DFT results

Compound	Symmetry	System	expt.	Theory	Remark	Conduction band minimum below the vacuum level [eV]
GeSb2S2Te2	R3m, No. 160	2D sheet, 1 ML	-	rev-vdW-DF2	doubtful	4.98
TiCdCl6	-	2D sheet	-	DFT-PBE	-	5.83
(110) rock-salt magnesium oxide surface	-	7.4-Å-thick slab	MgO (rocksalt, Fm-3m): electron affinity 0.85 eV (300 K)	DFT-PBE	-	2.64
(100) alpha-cristobalite silica surface	P41212, No. 92	7.6-Å-thick slab	SiO2 (phase not stated): electron affinity 0.9 eV	PW91	-	2.55